DFT results

Crystal & Symmetry & Functional & Result \\
\hline
pyroxene-type BiGaO3 & - & r2SCAN+rVV10 & volume 13.7 Å³ per atom \\
Ag2AuIn & I4/mmm & r2SCAN & ratio of the second-greatest to the greatest of the three principal plasma energies 1; share of sunlight that a flat surface absorbs 17 %; transmittance of daylight through a film 10 nm thick 26 %; plasmonic quality −ε1/ε2 at 350 nm 0.78; reflectance at 350 nm 53 %; contrast of the reflectance between polarisations at 350 nm 24 points \\
ZnSnSbP & Cc, no. 9 & HSEsol & formation energy -0.15 eV per atom \\
Zr4N5 & I4/m, no. 87 & r2SCAN & calculated band gap 0.00 eV \\